crystal	symmetry	method	result
UAuSn	P63mc	r2SCAN	density ρ 12.45 g cm⁻³; formation energy ΔE_cp relative to the most competing phases -78 meV per atom; crystal binding energy relative to isolated atoms 4.53 eV atom⁻¹; electronic DOS g(E_F) 0.20 per eV per atom
dibismuth tetroxide	Pbcn, #60	r2SCAN	density ρ 9.15 g cm⁻³; formation energy ΔE_cp relative to the most competing phases 0 meV per atom; crystal binding energy relative to isolated atoms 3.75 eV atom⁻¹
Fe2Mo3O12	Pbcn	r2SCAN+U	density ρ 3.49 g cm⁻³; formation energy ΔE_cp relative to the most competing phases -12 meV per atom
SrTe2O7	P2_12_12_1, #19	r2SCAN	density ρ 5.07 g cm⁻³; formation energy ΔE_cp relative to the most competing phases 43 meV per atom; crystal binding energy relative to isolated atoms 4.13 eV atom⁻¹
Ni2Pt	P2/m	r2SCAN	density ρ 13.89 g cm⁻³; formation energy ΔE_cp relative to the most competing phases 12 meV per atom; crystal binding energy relative to isolated atoms 5.09 eV atom⁻¹; electronic DOS g(E_F) 0.77 per eV per atom
Sn5Sb2Te8	I4/mmm, #139	r2SCAN	density ρ 6.30 g cm⁻³; formation energy ΔE_cp relative to the most competing phases 40 meV per atom; crystal binding energy relative to isolated atoms 2.82 eV atom⁻¹; electronic DOS g(E_F) 0.21 per eV per atom
Ba3FeN3	P6_3/m, #176	r2SCAN	density ρ 5.36 g cm⁻³; formation energy ΔE_cp relative to the most competing phases -56 meV per atom
PaPt3	Pm-3m	r2SCAN	density ρ 18.73 g cm⁻³; formation energy ΔE_cp relative to the most competing phases 176 meV per atom; crystal binding energy relative to isolated atoms 6.77 eV atom⁻¹; electronic DOS g(E_F) 1.45 per eV per atom